Compound & Space group & Case & Functional & Remark & Result \\
\hline
Si$_{3}$N$_{4}$-covered Si(001) & - & N atom (bonded to 2 Si at 1.66 to 1.67 Å with an angle of 128°; 2.5 Å from the defect's centre; 0.3 Å into the amorphous Si3N4 from the interface) at interstitial H (charge -1; 0.8 Å into the Si from the interface) in a stack & HSE06 ΔSCF & atoms' shifts narrowly missed their lab check; one small model of the interface & core-level N 1s binding-energy shift (relative to the mean line inside the amorphous Si3N4 without the defect) -2.48 eV \\
ZrO2 & Pca21 & polar orthorhombic structure, axes b < c < a, in shear on (110) along [001], other stresses relaxed & RPBE & - & true shear stress (at 1.4% shear strain) 0.83 GPa; true shear stress (at 2.4% shear strain) 1.38 GPa; true shear stress (at 3% shear strain) 1.60 GPa; true shear stress (at 3.5% shear strain) 1.69 GPa \\
reaction Si$_{3}$H$_{8}$* → SiH$_{3}$SiH$_{2}$SiH$_{2}$* + H* on Si-terminated NbSi$_{2}$(10-12) precovered with 3.9 N(CH$_{3}$)$_{2}$ per nm² & - & supercell area of 1.53 nm² & harmonic transition-state theory on rev-vdW-DF2 & this method missed its lab check on clean surfaces' barriers; the surface itself rearranges; the layer rearranges into a higher form than its reference, and a lower one may exist; any barrier to entering the layer is left out & log10 of the reaction probability per collision from the gas (300 °C, if the layer doesn't block it) -2.6 \\
aqueous conversion of [Ce(C2F3O2)(H2O)8]²⁺ (tricapped trigonal prismatic, doublet, ligand bound by 1 carboxyl O) to [Ce(C2F3O2)(H2O)7]²⁺ (dodecahedral, doublet, ligand bound by 1 carboxyl O) & - & balanced by liquid water; ligand, in any protonation state: trifluoroacetate & r2SCAN-D4/SMD//B3LYP-D4 with no outer waters & not checked against measurements; Ce's f orbital was held fixed, which can move it by several kJ/mol & standard Gibbs energy change at 25 °C 0.1 kJ/mol \\